Relaxed structures from a DFT study of the reaction N-AlMe(NH2)* + NH3 → N-Al(NH2)2* + CH4 (co-reactant's ligand exchange; following N-H* + AlMe3 → N-AlMe2* + CH4 and then N-AlMe2* + NH3 → N-AlMe(NH2)* + CH4; the grafted Al is bonded to one N and two NH2 of the surface) on β-Si3N4(0001) with 6.0 NH2 and 6.0 NH per nm²

They can include metastable forms, forms that only their symmetry keeps from distorting, and reference structures, such as a clean host or a free molecule. Many lattices were held, and may come from another functional. Learned potentials proposed many of the starting structures, and made any amorphous part.

A slab (1 Al, 1 C, 52 H, 71 N and 45 Si atoms), relaxed in r2SCAN+rVV10 with the first 60 atoms held:
170
Lattice="13.1581 0 0 -6.5791 11.3953 0 0 0 25" pbc="T T F"
H 10.907 0.976 6
H 6.859 1.361 6
H 1.971 1.461 6
H 4.328 4.775 6
H 0.28 5.159 6
H 8.55 5.26 6
H -2.251 8.573 6
H 6.859 8.958 6
H 1.971 9.058 6
H 4.546 1.866 6.36
H -0.657 2.727 6.36
H 9.268 3.005 6.359
H -2.033 5.664 6.36
H 5.922 6.525 6.36
H 2.69 6.803 6.359
H 4.546 9.463 6.36
H -0.657 10.323 6.36
H -3.89 10.602 6.359
N 8.772 0 7.197
Si 10.487 0.212 7.197
Si 7.731 1.378 7.197
Si 1.52 2.207 7.197
N -0.203 2.392 7.197
N 4.609 2.426 7.197
N 8.752 2.779 7.197
N 2.193 3.798 7.197
Si 3.908 4.011 7.197
Si 1.152 5.177 7.197
Si 8.099 6.006 7.197
N -1.97 6.225 7.197
N 6.376 6.19 7.197
N 2.173 6.577 7.197
N -4.386 7.597 7.197
Si -2.672 7.809 7.197
Si 7.731 8.975 7.197
Si 1.52 9.804 7.197
N -0.203 9.989 7.197
N 4.609 10.023 7.197
N -4.406 10.375 7.197
N 4.386 0 8.649
N 10.985 1.02 8.649
N 1.97 1.372 8.649
N 6.782 1.406 8.649
Si 5.059 1.591 8.649
Si -1.152 2.42 8.649
Si 9.251 3.586 8.649
N -2.193 3.798 8.649
N 4.406 4.818 8.649
N 0.203 5.205 8.649
N 8.549 5.171 8.649
Si -1.52 5.39 8.649
Si 5.427 6.218 8.649
Si 2.672 7.384 8.649
N 4.386 7.597 8.649
N -2.173 8.617 8.649
N 1.97 8.969 8.649
N 6.782 9.003 8.649
Si 5.059 9.188 8.649
Si -1.152 10.017 8.649
Si -3.908 11.183 8.649
N 8.775 0 10.123
Si 10.496 0.198 10.095
Si 7.739 1.386 10.097
Si 1.505 2.208 10.1
N -0.22 2.395 10.093
N 4.615 2.412 10.09
N 8.759 2.793 10.098
N 2.19 3.798 10.123
Si 3.911 3.998 10.103
Si 1.162 5.191 10.101
Si 8.089 6.017 10.096
N -1.959 6.214 10.095
N 6.363 6.183 10.094
N 2.185 6.594 10.101
N -4.388 7.606 10.127
Si -2.668 7.799 10.1
Si 7.728 8.993 10.114
Si 1.51 9.806 10.099
N -0.215 9.985 10.092
N 4.613 10.006 10.107
N -4.407 10.392 10.095
N 10.983 1.008 11.543
N 6.792 1.398 11.543
Si 5.071 1.569 11.538
Si 9.251 3.619 11.542
N 8.563 5.201 11.546
Si -1.165 10.004 11.547
N 1.948 1.377 11.554
Si -1.165 2.41 11.551
N 4.402 4.792 11.559
N 0.228 5.234 11.561
Si -1.493 5.395 11.557
Si 5.415 6.192 11.553
Si 2.684 7.406 11.556
N -2.162 8.596 11.552
N 1.969 8.983 11.559
N 6.791 9.019 11.571
Si 5.07 9.205 11.595
Si -3.924 11.194 11.561
N -2.201 11.384 11.635
N -2.187 3.806 11.654
N 4.399 7.595 11.654
N -0.149 2.446 12.933
N 4.569 2.416 12.921
N 8.693 2.77 12.916
N 6.435 6.169 12.924
N -2.003 6.262 12.943
N -0.154 10.027 12.925
N -4.417 10.324 12.944
Si 10.482 0.195 12.995
Si 7.712 1.379 13.008
Si 1.55 2.221 13.014
Si 3.918 3.986 13.034
Si 1.172 5.176 13.017
Si 8.127 6.025 13.004
N 2.186 6.553 12.956
Si -2.68 7.834 13.016
Si 1.543 9.835 13.002
N 4.561 10.024 13.012
Si 7.697 8.968 13.061
N 8.773 0.028 13.159
N 2.204 3.81 13.155
N -4.375 7.605 13.177
H 4.158 1.786 13.609
H -0.449 3.185 13.574
H -2.371 5.621 13.642
H -3.669 10.309 13.636
H -0.503 10.701 13.607
H 2.891 6.651 13.689
H 6.025 6.708 13.682
H 9.135 3.122 13.755
H 11.952 1.422 14.282
N 11.005 1.065 14.424
N 6.741 1.313 14.434
N 2.105 1.399 14.421
N 0.168 5.101 14.426
N -2.232 8.733 14.422
N 4.491 4.596 14.532
H 5.505 4.646 14.511
N 8.639 5.189 14.456
H 1.662 8.087 14.54
N 6.712 8.915 14.459
N 2.007 9.043 14.49
H 1.775 0.465 14.618
H 10.424 1.864 14.648
H 6.028 2.016 14.579
H -0.472 5.868 14.582
H -1.253 8.934 14.57
Al 4.892 9.097 14.586
H 8.041 4.43 14.76
H 4.186 5.531 14.805
H 2.225 1.965 15.249
H 8.776 5.832 15.228
H 7.177 8.343 15.158
H 7.23 1.081 15.287
H 0.66 4.841 15.272
N 4.318 7.495 15.315
H -2.703 8.469 15.276
H 1.61 9.569 15.265
H 4.504 11.309 15.637
H 5.016 7.025 15.885
H 3.457 7.499 15.85
N 4.605 10.347 16.088
H -1.341 3.473 16.312
H -0.067 2.242 16.37
H 3.785 10.135 16.647
H 5.416 10.344 16.7
C -0.775 2.814 16.971
H 11.704 2.133 17.483
H -0.235 3.411 17.707

A slab (1 Al, 1 C, 52 H, 71 N and 45 Si atoms), relaxed in r2SCAN+rVV10 with the first 60 atoms held:
170
Lattice="13.1581 0 0 -6.5791 11.3953 0 0 0 25" pbc="T T F"
H 10.907 0.976 6
H 6.859 1.361 6
H 1.971 1.461 6
H 4.328 4.775 6
H 0.28 5.159 6
H 8.55 5.26 6
H -2.251 8.573 6
H 6.859 8.958 6
H 1.971 9.058 6
H 4.546 1.866 6.36
H -0.657 2.727 6.36
H 9.268 3.005 6.359
H -2.033 5.664 6.36
H 5.922 6.525 6.36
H 2.69 6.803 6.359
H 4.546 9.463 6.36
H -0.657 10.323 6.36
H -3.89 10.602 6.359
N 8.772 0 7.197
Si 10.487 0.212 7.197
Si 7.731 1.378 7.197
Si 1.52 2.207 7.197
N -0.203 2.392 7.197
N 4.609 2.426 7.197
N 8.752 2.779 7.197
N 2.193 3.798 7.197
Si 3.908 4.011 7.197
Si 1.152 5.177 7.197
Si 8.099 6.006 7.197
N -1.97 6.225 7.197
N 6.376 6.19 7.197
N 2.173 6.577 7.197
N -4.386 7.597 7.197
Si -2.672 7.809 7.197
Si 7.731 8.975 7.197
Si 1.52 9.804 7.197
N -0.203 9.989 7.197
N 4.609 10.023 7.197
N -4.406 10.375 7.197
N 4.386 0 8.649
N 10.985 1.02 8.649
N 1.97 1.372 8.649
N 6.782 1.406 8.649
Si 5.059 1.591 8.649
Si -1.152 2.42 8.649
Si 9.251 3.586 8.649
N -2.193 3.798 8.649
N 4.406 4.818 8.649
N 0.203 5.205 8.649
N 8.549 5.171 8.649
Si -1.52 5.39 8.649
Si 5.427 6.218 8.649
Si 2.672 7.384 8.649
N 4.386 7.597 8.649
N -2.173 8.617 8.649
N 1.97 8.969 8.649
N 6.782 9.003 8.649
Si 5.059 9.188 8.649
Si -1.152 10.017 8.649
Si -3.908 11.183 8.649
N 8.773 0.003 10.118
Si 10.495 0.202 10.094
Si 7.742 1.393 10.097
Si 1.508 2.208 10.101
N -0.214 2.401 10.09
N 4.611 2.406 10.092
N 8.756 2.801 10.096
N 2.192 3.798 10.127
Si 3.913 3.997 10.107
Si 1.158 5.186 10.102
Si 8.086 6.01 10.102
N -1.96 6.214 10.097
N 6.361 6.19 10.097
N 2.183 6.587 10.094
N -4.387 7.602 10.137
Si -2.665 7.798 10.104
Si 7.731 8.988 10.101
Si 1.51 9.81 10.09
N -0.217 9.978 10.099
N 4.612 10.009 10.102
N -4.401 10.388 10.098
N 10.99 1.021 11.527
N 6.793 1.406 11.543
Si 5.075 1.561 11.54
Si -1.159 2.416 11.549
Si 2.679 7.398 11.545
N 1.975 8.976 11.537
N 1.958 1.373 11.553
Si 9.246 3.612 11.558
N 4.408 4.793 11.564
N 0.224 5.238 11.563
N 8.538 5.191 11.56
Si -1.499 5.393 11.563
Si 5.409 6.202 11.553
N 4.388 7.601 11.646
N -2.169 8.591 11.568
N 6.779 9.013 11.552
Si 5.052 9.212 11.594
Si -1.148 9.985 11.57
Si -3.914 11.193 11.562
N -2.19 3.807 11.65
N -2.189 11.366 11.656
N -0.14 2.431 12.924
N 4.572 2.405 12.918
N 8.733 2.755 12.941
N 6.418 6.226 12.929
Si 10.503 0.233 12.991
Si 7.722 1.38 13.003
Si 1.554 2.222 13.013
Si 3.93 3.974 13.039
Si 1.167 5.167 13.019
Si 8.103 6.004 13.028
N -2.023 6.252 12.95
N 2.189 6.544 12.95
Si -2.692 7.82 13.029
Si 7.709 8.953 12.991
Si 1.589 9.844 12.97
N -0.121 9.984 12.956
N 4.566 10.05 12.994
N -4.43 10.324 12.953
N 8.787 0.031 13.127
N 2.212 3.811 13.151
N 8.753 7.599 13.202
H 4.168 1.778 13.613
H 9.518 2.642 13.593
H -0.474 3.117 13.603
H -2.435 5.611 13.629
H 2.936 6.578 13.646
H -3.657 10.249 13.618
H -0.44 10.698 13.617
H 5.91 6.552 13.746
N 10.866 1.246 14.344
N 6.743 1.252 14.423
N 2.131 1.419 14.422
N 0.171 5.093 14.426
N 8.648 5.18 14.441
N -2.261 8.742 14.426
N 2.238 9.038 14.413
H 11.837 1.482 14.493
N 4.516 4.546 14.541
H 1.868 8.094 14.508
H -1.284 8.971 14.546
N 6.666 9.047 14.451
H 1.881 0.464 14.623
H 6.048 1.965 14.599
H 8.401 4.206 14.553
H 5.528 4.462 14.587
H -0.498 5.835 14.578
Al 4.443 9.154 14.631
H 4.301 5.507 14.817
H 6.721 10.007 14.793
H 10.443 0.89 15.195
H 2.261 1.987 15.247
H 7.08 8.478 15.188
H 1.988 9.582 15.238
H 7.271 1.036 15.26
H 0.65 4.828 15.277
H 8.594 5.694 15.31
N 4.38 7.402 15.255
H -2.678 8.422 15.29
H 5.177 7.141 15.831
H 3.572 7.229 15.848
N 4.39 10.254 16.121
H -1.199 3.282 16.284
H 4.97 11.071 16.253
H -0.001 1.98 16.44
C -0.679 2.635 16.99
H 4.38 9.759 17.006
H 11.754 2.034 17.54
H -0.103 3.239 17.694

A slab (1 Al, 1 C, 52 H, 71 N and 45 Si atoms), relaxed in r2SCAN+rVV10 with the first 60 atoms held:
170
Lattice="13.1581 0 0 -6.5791 11.3953 0 0 0 25" pbc="T T F"
H 10.907 0.976 6
H 6.859 1.361 6
H 1.971 1.461 6
H 4.328 4.775 6
H 0.28 5.159 6
H 8.55 5.26 6
H -2.251 8.573 6
H 6.859 8.958 6
H 1.971 9.058 6
H 4.546 1.866 6.36
H -0.657 2.727 6.36
H 9.268 3.005 6.359
H -2.033 5.664 6.36
H 5.922 6.525 6.36
H 2.69 6.803 6.359
H 4.546 9.463 6.36
H -0.657 10.323 6.36
H -3.89 10.602 6.359
N 8.772 0 7.197
Si 10.487 0.212 7.197
Si 7.731 1.378 7.197
Si 1.52 2.207 7.197
N -0.203 2.392 7.197
N 4.609 2.426 7.197
N 8.752 2.779 7.197
N 2.193 3.798 7.197
Si 3.908 4.011 7.197
Si 1.152 5.177 7.197
Si 8.099 6.006 7.197
N -1.97 6.225 7.197
N 6.376 6.19 7.197
N 2.173 6.577 7.197
N -4.386 7.597 7.197
Si -2.672 7.809 7.197
Si 7.731 8.975 7.197
Si 1.52 9.804 7.197
N -0.203 9.989 7.197
N 4.609 10.023 7.197
N -4.406 10.375 7.197
N 4.386 0 8.649
N 10.985 1.02 8.649
N 1.97 1.372 8.649
N 6.782 1.406 8.649
Si 5.059 1.591 8.649
Si -1.152 2.42 8.649
Si 9.251 3.586 8.649
N -2.193 3.798 8.649
N 4.406 4.818 8.649
N 0.203 5.205 8.649
N 8.549 5.171 8.649
Si -1.52 5.39 8.649
Si 5.427 6.218 8.649
Si 2.672 7.384 8.649
N 4.386 7.597 8.649
N -2.173 8.617 8.649
N 1.97 8.969 8.649
N 6.782 9.003 8.649
Si 5.059 9.188 8.649
Si -1.152 10.017 8.649
Si -3.908 11.183 8.649
N 8.772 0.003 10.123
Si 10.496 0.202 10.096
Si 7.741 1.395 10.099
Si 1.508 2.208 10.1
N -0.214 2.401 10.087
N 4.613 2.405 10.093
N 8.756 2.802 10.098
N 2.192 3.798 10.122
Si 3.913 3.996 10.104
Si 1.157 5.186 10.103
Si 8.087 6.01 10.102
N -1.96 6.215 10.097
N 6.362 6.192 10.095
N 2.182 6.588 10.093
N -4.388 7.603 10.14
Si -2.665 7.798 10.105
Si 7.73 8.989 10.103
Si 1.51 9.81 10.091
N -0.216 9.977 10.099
N 4.612 10.009 10.101
N -4.401 10.386 10.096
N 10.99 1.02 11.53
N 6.794 1.411 11.548
Si 5.074 1.559 11.541
Si -1.16 2.42 11.545
Si 2.677 7.396 11.544
N 1.976 8.978 11.54
N 1.96 1.371 11.55
Si 9.247 3.616 11.559
N -2.19 3.811 11.647
N 4.414 4.79 11.56
N 0.224 5.242 11.564
N 8.535 5.193 11.562
Si -1.497 5.397 11.565
Si 5.411 6.203 11.55
N 4.387 7.597 11.641
N -2.168 8.59 11.569
N 6.778 9.018 11.556
Si 5.048 9.209 11.594
Si -1.147 9.984 11.569
Si -3.912 11.193 11.558
N -2.187 11.365 11.651
N -0.14 2.441 12.913
N 4.56 2.394 12.922
N 8.74 2.756 12.944
N 6.418 6.229 12.927
N -4.425 10.327 12.95
Si 10.509 0.233 12.997
Si 7.724 1.385 13.008
Si 1.552 2.219 13.01
Si 3.925 3.968 13.023
Si 1.166 5.163 13.025
Si 8.102 6.008 13.031
N -2.021 6.256 12.953
N 2.188 6.542 12.951
Si -2.693 7.823 13.032
Si 7.708 8.962 12.996
Si 1.591 9.85 12.971
N -0.118 9.991 12.955
N 4.549 10.041 12.991
N 2.214 3.809 13.13
N 8.791 0.036 13.151
N 8.75 7.605 13.21
H 4.12 1.775 13.604
H 9.529 2.645 13.59
H -0.472 3.128 13.591
H -2.421 5.613 13.636
H 2.943 6.565 13.637
H -3.658 10.263 13.623
H -0.441 10.705 13.615
H 5.913 6.578 13.736
N 10.905 1.247 14.34
N 6.729 1.269 14.419
N 2.108 1.427 14.433
N 0.201 5.061 14.443
N 8.65 5.184 14.44
H 1.886 8.063 14.446
N -2.261 8.748 14.427
N 2.223 9.026 14.418
H 11.885 1.476 14.451
H 6.001 1.96 14.544
N 4.518 4.554 14.526
H -1.282 8.973 14.547
N 6.669 9.087 14.462
H 1.822 0.473 14.595
H 8.41 4.209 14.556
H 5.525 4.42 14.577
Al 4.424 9.157 14.642
H 4.361 5.546 14.744
H -0.479 5.769 14.668
H 6.711 10.066 14.75
H 10.523 0.921 15.217
N 4.4 7.367 15.188
H 7.113 8.565 15.216
H 1.872 9.508 15.243
H 7.243 1.114 15.277
H 2.026 2.008 15.266
H 0.633 4.628 15.251
H 8.633 5.699 15.309
H -2.681 8.436 15.292
H 5.205 7.143 15.769
H 3.606 7.208 15.806
H 3.164 3.916 16.036
C 4.433 10.251 16.32
H 5.241 10.987 16.415
H 3.502 10.799 16.525
N 2.418 3.671 16.699
H 2.187 4.519 17.208
H 4.552 9.56 17.167
H 2.833 3.046 17.384

A slab (1 Al, 1 C, 52 H, 71 N and 45 Si atoms), relaxed in r2SCAN+rVV10 with the first 60 atoms held:
170
Lattice="13.1581 0 0 -6.5791 11.3953 0 0 0 25" pbc="T T F"
H 10.907 0.976 6
H 6.859 1.361 6
H 1.971 1.461 6
H 4.328 4.775 6
H 0.28 5.159 6
H 8.55 5.26 6
H -2.251 8.573 6
H 6.859 8.958 6
H 1.971 9.058 6
H 4.546 1.866 6.36
H -0.657 2.727 6.36
H 9.268 3.005 6.359
H -2.033 5.664 6.36
H 5.922 6.525 6.36
H 2.69 6.803 6.359
H 4.546 9.463 6.36
H -0.657 10.323 6.36
H -3.89 10.602 6.359
N 8.772 0 7.197
Si 10.487 0.212 7.197
Si 7.731 1.378 7.197
Si 1.52 2.207 7.197
N -0.203 2.392 7.197
N 4.609 2.426 7.197
N 8.752 2.779 7.197
N 2.193 3.798 7.197
Si 3.908 4.011 7.197
Si 1.152 5.177 7.197
Si 8.099 6.006 7.197
N -1.97 6.225 7.197
N 6.376 6.19 7.197
N 2.173 6.577 7.197
N -4.386 7.597 7.197
Si -2.672 7.809 7.197
Si 7.731 8.975 7.197
Si 1.52 9.804 7.197
N -0.203 9.989 7.197
N 4.609 10.023 7.197
N -4.406 10.375 7.197
N 4.386 0 8.649
N 10.985 1.02 8.649
N 1.97 1.372 8.649
N 6.782 1.406 8.649
Si 5.059 1.591 8.649
Si -1.152 2.42 8.649
Si 9.251 3.586 8.649
N -2.193 3.798 8.649
N 4.406 4.818 8.649
N 0.203 5.205 8.649
N 8.549 5.171 8.649
Si -1.52 5.39 8.649
Si 5.427 6.218 8.649
Si 2.672 7.384 8.649
N 4.386 7.597 8.649
N -2.173 8.617 8.649
N 1.97 8.969 8.649
N 6.782 9.003 8.649
Si 5.059 9.188 8.649
Si -1.152 10.017 8.649
Si -3.908 11.183 8.649
N 8.773 0.003 10.122
Si 10.496 0.202 10.095
Si 7.742 1.394 10.098
Si 1.508 2.208 10.1
N -0.214 2.401 10.089
N 4.611 2.405 10.092
N 8.756 2.801 10.097
N 2.192 3.798 10.127
Si 3.913 3.997 10.107
Si 1.158 5.187 10.103
Si 8.086 6.01 10.102
N -1.959 6.214 10.097
N 6.362 6.19 10.096
N 2.181 6.589 10.094
N -4.387 7.602 10.135
Si -2.665 7.798 10.104
Si 7.73 8.988 10.102
Si 1.511 9.809 10.092
N -0.216 9.977 10.099
N 4.612 10.011 10.099
N -4.402 10.388 10.098
N 10.988 1.022 11.53
N 6.793 1.409 11.546
Si 5.074 1.557 11.538
Si -1.159 2.418 11.547
Si 2.679 7.399 11.545
N 1.975 8.979 11.542
N 1.959 1.373 11.552
Si 9.247 3.614 11.558
N -2.19 3.809 11.648
N 4.411 4.79 11.565
N 0.224 5.242 11.566
N 8.537 5.191 11.56
Si -1.499 5.395 11.564
Si 5.409 6.203 11.551
N 4.388 7.6 11.636
N -2.167 8.59 11.567
N 6.777 9.015 11.553
Si 5.049 9.211 11.59
Si -1.147 9.984 11.569
Si -3.916 11.192 11.562
N -2.19 11.364 11.653
N -0.138 2.439 12.919
N 4.562 2.395 12.915
N 8.736 2.758 12.944
N 6.417 6.229 12.926
Si 10.506 0.231 12.995
Si 7.722 1.386 13.007
Si 1.555 2.225 13.01
Si 3.932 3.969 13.037
Si 1.171 5.17 13.021
Si 8.101 6.008 13.027
N -2.026 6.252 12.952
N 2.197 6.544 12.951
Si -2.696 7.821 13.026
Si 7.703 8.954 12.997
Si 1.591 9.847 12.978
N -0.119 9.989 12.957
N 4.554 10.045 12.986
N -4.435 10.326 12.955
N 8.788 0.037 13.15
N 2.214 3.813 13.152
N 8.751 7.603 13.191
H 4.143 1.769 13.603
H 9.523 2.651 13.594
H -0.473 3.123 13.599
H -2.443 5.614 13.63
H 2.955 6.573 13.637
H -3.662 10.252 13.621
H -0.444 10.7 13.617
H 5.906 6.551 13.742
N 10.9 1.244 14.342
N 6.728 1.271 14.42
N 2.125 1.418 14.421
N 0.174 5.096 14.428
N 8.646 5.197 14.449
N -2.269 8.743 14.426
N 2.228 9.037 14.426
H 11.882 1.459 14.461
N 4.529 4.531 14.541
H 1.899 8.073 14.472
N 6.672 9.053 14.464
H 1.862 0.465 14.613
H 6.015 1.975 14.558
H 8.392 4.225 14.561
H 5.543 4.449 14.565
H -0.51 5.827 14.57
H -1.291 8.963 14.556
Al 4.495 9.159 14.635
H 4.322 5.499 14.798
H 6.79 10.002 14.819
H 10.51 0.914 15.214
N 4.405 7.373 15.177
H 7.053 8.436 15.19
H 1.888 9.53 15.249
H 7.248 1.104 15.272
H 2.236 1.982 15.251
H 0.656 4.85 15.282
H 8.51 5.733 15.298
H -2.7 8.421 15.283
H 5.231 7.113 15.713
H 3.628 7.227 15.817
C 4.505 10.25 16.323
H 5.304 10.997 16.408
H 3.57 10.783 16.549
N 7.286 7.37 17.129
H 4.642 9.553 17.165
H 6.925 6.458 17.394
H 8.185 7.468 17.59
H 6.667 8.056 17.553

A slab (1 Al, 1 C, 52 H, 71 N and 45 Si atoms), relaxed in r2SCAN+rVV10 with the first 60 atoms held:
170
Lattice="13.1581 0 0 -6.5791 11.3953 0 0 0 25" pbc="T T F"
H 10.907 0.976 6
H 6.859 1.361 6
H 1.971 1.461 6
H 4.328 4.775 6
H 0.28 5.159 6
H 8.55 5.26 6
H -2.251 8.573 6
H 6.859 8.958 6
H 1.971 9.058 6
H 4.546 1.866 6.36
H -0.657 2.727 6.36
H 9.268 3.005 6.359
H -2.033 5.664 6.36
H 5.922 6.525 6.36
H 2.69 6.803 6.359
H 4.546 9.463 6.36
H -0.657 10.323 6.36
H -3.89 10.602 6.359
N 8.772 0 7.197
Si 10.487 0.212 7.197
Si 7.731 1.378 7.197
Si 1.52 2.207 7.197
N -0.203 2.392 7.197
N 4.609 2.426 7.197
N 8.752 2.779 7.197
N 2.193 3.798 7.197
Si 3.908 4.011 7.197
Si 1.152 5.177 7.197
Si 8.099 6.006 7.197
N -1.97 6.225 7.197
N 6.376 6.19 7.197
N 2.173 6.577 7.197
N -4.386 7.597 7.197
Si -2.672 7.809 7.197
Si 7.731 8.975 7.197
Si 1.52 9.804 7.197
N -0.203 9.989 7.197
N 4.609 10.023 7.197
N -4.406 10.375 7.197
N 4.386 0 8.649
N 10.985 1.02 8.649
N 1.97 1.372 8.649
N 6.782 1.406 8.649
Si 5.059 1.591 8.649
Si -1.152 2.42 8.649
Si 9.251 3.586 8.649
N -2.193 3.798 8.649
N 4.406 4.818 8.649
N 0.203 5.205 8.649
N 8.549 5.171 8.649
Si -1.52 5.39 8.649
Si 5.427 6.218 8.649
Si 2.672 7.384 8.649
N 4.386 7.597 8.649
N -2.173 8.617 8.649
N 1.97 8.969 8.649
N 6.782 9.003 8.649
Si 5.059 9.188 8.649
Si -1.152 10.017 8.649
Si -3.908 11.183 8.649
N 8.773 0.002 10.119
Si 10.496 0.199 10.098
Si 7.744 1.393 10.097
Si 1.505 2.207 10.101
N -0.217 2.398 10.091
N 4.613 2.41 10.088
N 8.758 2.799 10.095
N 2.195 3.797 10.133
Si 3.915 3.997 10.102
Si 1.162 5.189 10.102
Si 8.085 6.007 10.104
N -1.96 6.214 10.095
N 6.359 6.189 10.101
N 2.184 6.59 10.098
N 8.769 7.599 10.133
Si -2.668 7.797 10.101
Si 7.729 8.985 10.104
Si 1.51 9.808 10.098
N -0.216 9.978 10.094
N 4.615 10.007 10.105
N -4.406 10.387 10.093
N 10.986 1.012 11.538
N 6.794 1.417 11.543
Si 5.077 1.56 11.531
Si -1.165 2.409 11.549
Si -3.91 11.195 11.549
N 1.953 1.372 11.554
Si 9.245 3.61 11.558
N -2.19 3.805 11.649
N 4.413 4.794 11.564
N 0.225 5.224 11.56
N 8.534 5.186 11.562
Si -1.496 5.388 11.552
Si 5.411 6.21 11.56
Si 2.673 7.407 11.555
N -2.171 8.59 11.561
N 1.966 8.982 11.552
N 6.785 9.012 11.563
Si 5.053 9.212 11.601
Si -1.155 9.988 11.556
N -2.19 11.372 11.629
N 4.387 7.6 11.65
N -0.145 2.439 12.923
N 4.543 2.401 12.901
N 8.752 2.741 12.943
N 6.421 6.206 12.94
N -2.007 6.259 12.936
N 2.17 6.546 12.946
N -0.147 10.005 12.939
N -4.396 10.324 12.941
Si 10.497 0.21 13.004
Si 7.725 1.374 13.004
Si 1.544 2.215 13.013
Si 3.912 3.975 13.006
Si 1.16 5.172 13.022
Si 8.111 6.006 13.037
Si -2.689 7.825 13.025
Si 7.728 8.965 13.001
Si 1.558 9.833 13.002
N 4.569 10.035 13.004
N 8.78 0.023 13.144
N 2.203 3.806 13.184
N 8.761 7.599 13.186
H 4.142 1.775 13.598
H 9.556 2.59 13.565
H -0.487 3.12 13.601
H -2.313 5.605 13.649
H -3.615 10.242 13.595
H -0.481 10.695 13.614
H 2.87 6.622 13.684
H 5.985 6.609 13.764
N 10.887 1.238 14.345
N 6.719 1.282 14.41
N 2.112 1.389 14.42
N 0.16 5.11 14.436
N -2.269 8.723 14.434
H 1.882 0.413 14.527
H 11.872 1.442 14.46
H 6.04 2.021 14.535
H 8.545 4.178 14.471
N 4.46 4.696 14.474
N 8.518 5.19 14.497
N 2.118 9.059 14.456
N 6.745 9.132 14.48
H 5.459 4.686 14.643
H -0.439 5.908 14.601
H 1.815 8.103 14.598
H -1.301 8.955 14.606
Al 4.675 9.165 14.671
H 6.892 10.096 14.783
H 4.425 6.542 14.861
H 9.235 5.579 15.091
H 10.509 0.894 15.218
H 7.12 8.539 15.244
H 7.235 1.118 15.266
H 2.026 1.897 15.29
H 3.965 4.366 15.293
H 0.661 4.856 15.278
N 4.49 7.454 15.306
H -2.776 8.494 15.278
H 1.896 9.613 15.277
H 3.807 7.434 16.059
H 7.569 6.32 16.311
C 4.527 10.255 16.339
H 6.2 7.197 16.459
H 3.562 10.75 16.516
H 5.294 11.032 16.462
N 7.208 7.198 16.677
H 4.664 9.565 17.184
H 7.319 7.19 17.685
